DFT results

WC run on NaLiMgZrSe₄ in P2/m, no. 10 (remark: doubtful: it includes the strain energy of another functional's geometry) finished: E_mix (ref. Na₂MgZrSe₄ and Li₂MgZrSe₄, both P2/m) = 19.05 meV/atom